First-principles data

formula; space group; theory; result; observed
LaRhAl2; Cmcm; r2SCAN meta-GGA; mean atomic volume 20.7 Å³ per atom; -
IrHf2Ge; P2_1/m; DFT (PBE); formation energy per atom -0.79 eV per atom; -
MnFeGe; P4/nmm; r2SCAN meta-GGA; total magnetic moment per atom 1.84 μ_B/atom; -
Cu2S; P4_2/mnm; r²SCAN+rVV10; theoretical energy gap 0.00 eV; Cu2S (phase not stated): band gap 1.2 eV
Y3O3ICl2; C2/m; r²SCAN, on the structure from r²SCAN+rVV10; high-frequency dielectric constant calculated with r2SCAN 3.77; -
NaHSe; Cc; r2SCAN meta-GGA; "Debye velocity v_D 0.99 km s⁻¹; maximum sound velocity over all directions 3.54 km s⁻¹; lowest elastic wave velocity along any direction 0.36 km s⁻¹; Z_ac (polycrystalline) 5.9 MRayl; minimum lattice thermal conductivity at 300 K (Cahill model) 0.30 W m-1 K-1"; -
MnPd2; Pnma; DFT (PBE); total magnetic moment per atom 0.00 μ_B/atom; -
Ni2Co7Mn3Ge4; R-3m; r2SCAN meta-GGA; "ρ 8.78 g/cc; E_coh 4.46 eV per atom; N(E_F) 0.306 per eV per atom"; -
Ga2Zn2Co; Pn-3m; r2SCAN meta-GGA; mean atomic volume 16.2 Å³ per atom; -
Zr3N3ICl3; C2/m; r²SCAN+rVV10; formation energy per atom -1.94 eV per atom; -
YAsOCl; P-3m1; HSE06 hybrid DFT; theoretical lowest direct bandgap 1.96 eV; -
MgNi3B2; P6/mmm; r2SCAN meta-GGA; "ρ 6.08 g/cc; decomposition energy ΔE_d (compound minus competing phases) 87 meV per atom; E_coh 4.98 eV per atom; N(E_F) 0.41 per eV per atom"; -
Mn4Li2Se5; I-4; r²SCAN+rVV10; formation energy per atom -1.02 eV per atom; -
CuLiO; I4/mmm; DD-r²SCANH with spin-orbit coupling; bandgap difference (lowest direct − fundamental, DD-r2SCANH) 0.67 eV; -
PtCaF6; R-3; r²SCAN+rVV10; formation energy per atom -2.60 eV per atom; -
CdRa2As2; Ibam; r²SCAN+rVV10; total magnetic moment per atom 0.00 μ_B/atom; -